## the aqueous equilibrium [SiO(OH)3]⁻ + C2H5NO2 ⇌ [Si(C2H4NO2)(OH)4]⁻, ligand, in any protonation state: glycinate
ωB97M-V/SMD//B3LYP-D4 with no outer waters results
remark: not checked against measurements, and ωB97M-V/SMD's mean absolute error on binding constants is 8.1 log units
log10 equilibrium constant (25 °C): -1.0
ΔG°_rxn(25 °C): 5.6 kJ/mol

## reaction of [NbOF(OH)2(H2O)2] with HF in water to give [NbOF2(OH)(H2O)2] and H2O
PBE0-D3(BJ)/SMD//B3LYP-D4 with 12 explicit outer waters results
remark: not checked against measurements, and ωB97M-V/SMD's mean absolute error on binding constants is 1.8 log units
log10 equilibrium constant (25 °C): 2.9

## the aqueous equilibrium [TaO(OH)3(H2O)2] + C4H4O4 ⇌ [Ta(C4H2O4)(OH)3(H2O)] + 2 H2O, ligand, in any protonation state: maleate
r2SCAN-D4/SMD//B3LYP-D4 with 12 explicit outer waters results
remark: not checked against measurements, and ωB97M-V/SMD's mean absolute error on binding constants is 1.8 log units
log10 equilibrium constant (25 °C): 2.8

## reaction of [Hf(HO2)(OH)3(H2O)2] with H2O2 in water to give [Hf(HO2)2(OH)2(H2O)2] and H2O, ligand, in any protonation state: peroxide
ωB97M-V/C-PCM//B3LYP-D4 with no outer waters results
remark: not checked against measurements, and ωB97M-V/SMD's mean absolute error on binding constants is 8.1 log units
log10 equilibrium constant (25 °C): -1.7

## reaction of [B(HO2)(OH)3]⁻ with H2O2 in water to give [B(HO2)2(OH)2]⁻ and H2O, ligand, in any protonation state: peroxide
ωB97M-V/C-PCM//B3LYP-D4 with no outer waters results
remark: not checked against measurements, and ωB97M-V/SMD's mean absolute error on binding constants is 8.1 log units
log10 equilibrium constant (25 °C): 1.8

## the aqueous equilibrium [ReO3(OH)(H2O)] + H2O2 ⇌ [ReO2(O2)(OH)(H2O)] + H2O, ligand, in any protonation state: peroxide
ωB97M-V/SMD//B3LYP-D4 with 12 explicit outer waters plus a DLPNO-CCSD(T) correction found without them results
remark: not checked against measurements, and ωB97M-V/SMD's mean absolute error on binding constants is 1.8 log units; a species may have a lower form; a species often fell apart among outer waters
log10 equilibrium constant (25 °C): -1.5

## reaction of [Ti(OH)4(H2O)2] with CH4N2O in water to give [TiO(CH4N2O)(OH)2(H2O)2] and H2O, ligand, in any protonation state: urea
ωB97M-V/C-PCM//B3LYP-D4 with no outer waters results
remark: not checked against measurements, and ωB97M-V/SMD's mean absolute error on binding constants is 8.1 log units
log10 equilibrium constant (25 °C): -0.1

## aqueous equilibrium [CrO3Cl]⁻ + Cl⁻ + H⁺ ⇌ [CrO2Cl2(OH)]⁻
DLPNO-CCSD(T)/CBS//B3LYP-D4 plus ωB97M-V/SMD solvation with no outer waters and a literature proton hydration energy results
remark: not checked against measurements, and ωB97M-V/SMD's mean absolute error on binding constants is 8.1 log units; a large T1 diagnostic
log10 equilibrium constant (25 °C): -6.0

## the aqueous equilibrium [Si(C6H4O2)(OH)3]⁻ + C6H6O2 ⇌ [Si(C6H4O2)2(OH)]⁻ + 2 H2O, ligand, in any protonation state: catecholate
LC-ωPBE-D3(BJ)/SMD//B3LYP-D4 with no outer waters results
remark: not checked against measurements, and ωB97M-V/SMD's mean absolute error on binding constants is 8.1 log units
log10 equilibrium constant (25 °C): 5.4

## reaction of [SiO(OH)3]⁻ with H4SiO4 in water to give [Si(H2SiO4)(OH)3]⁻ and H2O, ligand, in any protonation state: silicate
PBE0-D3(BJ)/SMD//B3LYP-D4 with 12 explicit outer waters results
remark: not checked against measurements, and ωB97M-V/SMD's mean absolute error on binding constants is 1.8 log units
log10 equilibrium constant (25 °C): 2.4

## reaction of [Sb(HO2)2(OH)4]⁻ with H2O2 in water to give [Sb(HO2)3(OH)3]⁻ and H2O, ligand, in any protonation state: peroxide
DLPNO-CCSD(T)/CBS//B3LYP-D4 plus ωB97M-V/SMD solvation with no outer waters results
remark: not checked against measurements, and ωB97M-V/SMD's mean absolute error on binding constants is 8.1 log units
log10 equilibrium constant (25 °C): -1.8

## conversion of [Ge(OH)4] to [Ge(H2PO4)(OH)3(H2O)] by uptake of one H3PO4 molecule in water, ligand, in any protonation state: phosphate
r2SCAN-D4/SMD//B3LYP-D4 with 12 explicit outer waters results
remark: not checked against measurements, and ωB97M-V/SMD's mean absolute error on binding constants is 1.8 log units
log10 equilibrium constant (25 °C): -2.2

## conversion of [Si(C3H3O4)(OH)3] to [Si(C3H2O4)(C3H3O4)(OH)(H2O)2] by uptake of one C3H4O4 molecule in water, ligand, in any protonation state: malonate
r2SCAN-D4/SMD//B3LYP-D4 with no outer waters results
remark: not checked against measurements, and ωB97M-V/SMD's mean absolute error on binding constants is 8.1 log units
log10 equilibrium constant (25 °C): -8.7

## ligand substitution in aqueous medium ([Ti(OH)4(H2O)2] + C5H9NO2 ⇄ [Ti(C5H8NO2)(OH)3(H2O)] + 2 H2O), ligand, in any protonation state: L-prolinate
DLPNO-CCSD(T)/CBS//B3LYP-D4 plus ωB97M-V/SMD solvation with no outer waters results
remark: not checked against measurements, and ωB97M-V/SMD's mean absolute error on binding constants is 8.1 log units
log10 equilibrium constant (25 °C): 8.1

## conversion of [Sb(OH)3] to [Sb(NH2OH)(OH)3] by uptake of one NH2OH molecule in water, ligand, in any protonation state: hydroxylamine
DLPNO-CCSD(T)/CBS//B3LYP-D4 plus ωB97M-V/SMD solvation with no outer waters results
remark: not checked against measurements, and ωB97M-V/SMD's mean absolute error on binding constants is 8.1 log units
log10 equilibrium constant (25 °C): -4.1

## reaction [SbCl(OH)3]⁻ + Cl⁻ + H⁺ ⇌ [SbCl2(OH)2]⁻ + H2O in aqueous solution
r2SCAN-D4/SMD//B3LYP-D4 with no outer waters and a literature proton hydration energy results
remark: not checked against measurements, and ωB97M-V/SMD's mean absolute error on binding constants is 8.1 log units
log10 equilibrium constant (25 °C): 11.5